DFT results

We ran r2SCAN+rVV10 on RhAs4 (R-3m, #166) and found that its total magnetic moment per atom is 0.00 Bohr magnetons per atom.
We ran DFT-r2SCAN on BaZrNbSe5 (P-1, #2) and found that its ΔHf is -1.56 eV atom⁻¹.
We ran r2SCAN+DMFT at 600 K with a fixed double counting on Nb2Mn3Ga (P6_3/mmc, #194) (double counting: fixed, bands: r2scan, kelvin: 600) and found that its spectral weight on magnetic ions normalised to the total at the poorer edge of the DMFT energy gap, assigned 0 if there is no gap or a broad band sets it is 0.00 %.
We ran r2SCAN+rVV10 on Mn12As3NTe6 (Cm, #8) and found that its ΔHf is -0.46 eV atom⁻¹.
We ran DFT-r2SCAN on V3MnNi8 (Fmmm) and found that its shear modulus is 92 GPa and its E-modulus is 240 GPa.
We ran DFT-r2SCAN on ScPd2Ge (Fm-3m) and found that its compression modulus is 141 GPa.
When RbCrV2O7 (P2/c, #13) is calculated with r2SCAN+U, the compression modulus is 70 GPa.
When PbFCl-type praseodymium oxychloride (P4/nmm, #129) is calculated with r2SCAN+rVV10, the compression modulus is 87 GPa.
We ran r2SCAN+rVV10 on ZnBeTe2 (P-4m2, #115) and found that its mean atomic volume is 25.2 Å³ per atom.
When Be3Bi2P4 (P1, #1) is calculated with r2SCAN+rVV10, the ρ is 5.23 g cm⁻³, the energy above the lowest-energy combination of other phases is 60 meV/atom, the cohesive energy per atom is 3.67 eV atom⁻¹ and the DOS at the Fermi level is 0.05 per eV per atom.
When Ac2Fe3Si4 (Cmcm, #63) is calculated with DFT-r2SCAN, the compression modulus is 83 GPa.
We ran DFT-HSE06 on Fr2SbH (Cmcm, #63) and found that its calculated band-gap energy is 0.98 eV.